Calculated properties

With r²SCAN, we obtain for a single oxygen vacancy flanked by 2 N that substitute for 2 O, near the interface of amorphous HfO₂ on amorphous In₂O₃ (2.0 Å into the amorphous HfO2 from interface 1) (remark: one site in one model; a nearby site is lower; a lower state of another sort isn't counted; includes a wider rearrangement of the stack; an unsure charge correction; the same calculation in HSE06 missed its lab check) a (+4/+3) charge transition level above the VBM of amorphous In₂O₃ of 0.53 eV.

With r2SCAN-D4//ωB97X-D3(BJ), we obtain for the gas-phase dissociation AlMe2(acac) → AlMe2 + acac (acac: acetylacetonato) (remark: not checked against measurements) a bond dissociation energy (BDE) at 0 K of 5.79 eV.

Calculations on a cobalt atom occupying a hafnium lattice site (Co_Hf) in monoclinic HfO₂ in P2₁/c (net spin 5 μB at charge 0 and 4 μB at charge -1) with r²SCAN (remark: the same atoms are lower as another defect; the spin is unsure; such values missed their lab check) yield a FWHM at 0 K of the luminescence from electron capture by a centre of charge 0 of 0.46 eV.

With r2SCAN ΔSCF, we obtain for a Ga atom (neighbours O at 1.81, 1.88, 1.88 and 1.88 Å; nearest metal Ga at 2.92 Å) in amorphous multicomponent oxide with In, Ga and Zn cations in a mole ratio of 3:2:1 (defect-free, quenched sample 2) (remark: not checked against measurements; a learned potential made the glass) a Ga 2p binding energy relative to the average for gallium in the defect-free film of -0.03 eV.

Calculations on the reaction HBr(g) → HBr(surface, split or whole) on initially clean rutile TiO₂(110) with 3.5 adsorbed HBr molecules per nm² (1.15 nm² cell) with rev-vdW-DF2//r2SCAN+rVV10 (remark: not checked against measurements; sensitive to the slab's thickness) yield an average ΔE of reaction over the coverage range from zero to the present coverage of -1.16 eV and a coverage-averaged reaction energy, 2.6 nm⁻² → this coverage of -0.95 eV.

Calculations on Mo interstitial in hydrogenated amorphous silicon nitride (a-SiN:H, 20 at.% H) (charge +1, Fermi level at mid-gap, mean over cells' lowest sites) with PBEsol on r2SCAN geometries (remark: not checked against measurements; the glass is a bond-switching model) yield a solution energy referenced to bulk Mo of 3.37 eV and an E_sol (ref. free Mo atom) of -3.75 eV.

Calculations on the gas-phase dissociation GaMe2(OSiMe3) → GaMe2 + OSiMe3 with B2GP-PLYP-D3(BJ)//ωB97X-D3(BJ) (remark: not checked against measurements) yield a bond dissociation energy (BDE) at 0 K of 4.99 eV.

With r2SCAN+rVV10, we obtain for HF/hydroxylated m-ZrO₂(1̄11), θ(HF) = 3.0 nm⁻², bridging OH before adsorption 4.5 nm⁻² (1.33 nm² cell) (remark: a rebuilt layer, which a real surface needn't reach; from a provisional projection) a mean H-O ICOHP for added H bonded to 1 O of -9.04 eV and a mean H-O bond order (ICOBI) for added H bonded to 1 O of 0.71.

Calculations on an O atom (bonded to 5 Zn; 3.81 Å from the defect) at an O vacancy (charge +2; the missing O was bonded to 1 Ga and 2 Zn; nearest metals Zn at 2.0 Å, Ga at 2.0 Å, Zn at 2.5 Å, Zn at 3.2 Å and Ga at 3.2 Å) in a-Ga-Zn-O (cation ratio Ga:Zn = 1:5) with r²SCAN (remark: not checked against measurements; a learned potential made the glass; without the cell's charged background, about 0.2 eV higher per unit of positive charge; with the core hole its sign may differ) yield an initial-state O 1s core-level binding energy shift relative to the O average in the defect-free film of -0.43 eV and an initial-state oxygen 1s core-electron binding energy minus that of the same atom without the defect of -0.07 eV.

Calculations on a Si vacancy near the SiO₂/4H-SiC interface, with SiO₂ on both polar faces (5.8 Å into the 4H-SiC from interface 1, the Si face, (0001), of 4H-SiC against SiO2, at a site bonded to 4 C) with HSE06 (remark: one site in one model) yield a net spin magnetic moment in charge state -1 of 1 μ_B, a smallest C-C interatomic distance across the vacant site (charge state -1) of 3.29 Å and a largest Hirshfeld atomic magnetic moment, on C, in charge state -1 of 0.51 μ_B.

With r²SCAN, we obtain for a Zn atom (bonded to 4 O at 1.94 to 2.01 Å) in a-Ga-Zn-O (cation ratio Ga:Zn = 2:1) (defect-free, quenched sample 2) (remark: such values missed their lab check; a learned potential made the glass) a ⁶⁷Zn NQCC (C_Q) of 18.3 MHz and an electric field gradient asymmetry parameter of 0.46.

Calculations on F at the symmetric Σ7 (213̄0)[0001] tilt GB in hexagonal close-packed Ru (substituting for Ru, 1.64 solute atoms per nm²) with PBEsol + Landauer transport (remark: the same calculation in r2SCAN missed its lab check on pure metals' clean boundaries) yield a segregation-induced change in GB specific resistance of 0.074 fΩ m², an ASR (area-specific resistance) of 0.654 fΩ m², a mean electron reflectivity of 48.9 % and a Landauer conductance divided by cross-sectional area of 0.7466 ×10¹⁵ S/m².

Calculations on a C atom (in C2H11AlHfN3; bonded to 3 H and Al; C-Al 1.97 Å) of the adsorbed product of the step Hf-N-H* + AlMe3 → Hf-N-AlMe2* + CH4 (earlier: HfCl4 binds at N-H and loses Cl as HCl, then NH3 replaces the grafted group's Cl with NH2, releasing HCl (three times)) on Si₃N₄(0001) (β phase, NH₂: 6.0 nm⁻², NH: 6.0 nm⁻²) (coverage 0.67 per nm²) with PBEsol ΔSCF on r2SCAN+rVV10 geometries (remark: not checked against measurements; the product may have lower forms) yield a C 1s core-level shift (CLS) referenced to C coordinated by 3 H and Al in the free AlMe3 molecule of -2.61 eV.

With detailed balance with unit sticking on rev-vdW-DF2, we obtain for cyclo[C(CH2)CHCHCHCH] adsorbed on Al/Sc-terminated Al3Sc(111) (remark: this method missed its lab check on binding energies) a desorption rate constant at 200 °C, log10(k/s⁻¹) of -7.9, a desorption rate constant at 300 °C, log10(k/s⁻¹) of -3.4 and a desorption rate constant at 400 °C, log10(k/s⁻¹) of -0.3.

With r2SCAN + SOC, we obtain for D8m Mo₅Si₃ (remark: not checked against measurements) an electron-phonon interaction constant lambda of 0.492, a λ_tr along the a axis of 0.474, a λ_tr along the c axis of 0.485 and a logarithmic average phonon frequency ω_log of 22.3 meV.

Calculations on the reaction Cu(Me-amd)* → Cu(CH3NC(CH3)NCH2)* + H* on Cu(111) (Me-amd: N,N'-dimethylacetamidinate) with harmonic transition-state theory on RPBE//rev-vdW-DF2 yield a log₁₀ of the forward rate constant k_f (s⁻¹) at 200 °C of 4.2, a log₁₀ of the forward rate constant k_f (s⁻¹) at 300 °C of 5.8, a log₁₀ of the forward rate constant k_f (s⁻¹) at 400 °C of 7.0, a base-10 logarithm of the per-site reverse rate constant in s⁻¹ at 300 °C and unit coverages of 8.5 and a log10 of the reaction probability per incident gas molecule at 300 °C of -1.7.